Task: estimate the r²SCAN result for VNb2TaO8 (#35) ((001)-plane biaxial strain: -0.5%).
Answer: longest distance from V to its first shell of neighbours 2.094 Å and strain normal to the (001) plane 0.458 %